DFT results

compound, symmetry, theory, share of sunlight that a flat surface absorbs [%], plasmonic quality −ε1/ε2 at 633 nm, reflectance at 633 nm [%], transmittance of daylight through a film 10 nm thick [%]
calcium platinum germanide (CaPtGe), Pnma, r2SCAN meta-GGA, 43, 0.38, 55, 47